Formula	Space group	Case	Theory	Remark	Result
α-quartz SiO2	P3221	Ag on Si's site, charge 0, spin 1/2, about C2 symmetry, nucleus: O with 1 Si at 1.65 Å and 1 Ag at 2.05 Å, with the most spin, mean of 2 alike	DFT-HSE06	HSE06, which gave the structure, may spread the hole too far	isotropic hyperfine interaction with the oxygen-17 nucleus -8.55 MHz; anisotropic ¹⁷O hyperfine coupling constant b (A∥ = a + 2b) -76.8 MHz; ¹⁷O quadrupolar coupling constant CQ -11.6 MHz; quadrupole asymmetry parameter 0.57; Voronoi spin population of the atom 0.466 electrons; local s-channel spin population (PAW-sphere projection) 0.005 electrons
HfO2	Pca21	Si on Hf's site, charge -1, spin 1/2, about C1 symmetry, nucleus: O with 3 Hf at 2.07 to 2.19 Å, 2.55 Å from the atom with the most spin	DD-PBE0 on HSE06 geometries	the electron may be partly the host's own	isotropic hyperfine interaction with the oxygen-17 nucleus -25.4 MHz; anisotropic ¹⁷O hyperfine coupling constant b (A∥ = a + 2b) -3.66 MHz; ¹⁷O quadrupolar coupling constant CQ 1.45 MHz; Voronoi spin population of the atom 0.035 electrons